Calculated properties

formula, symmetry, functional, remark, ΔH_mix relative to Hf4CN3 (Cmmm) and Zr4CN3 (Cmmm) [meV atom⁻¹]
C1 Hf1 N3 Zr3, "Amm2, no. 38", PBE+SOC, doubtful: it includes the strain energy of another functional's geometry, -5.195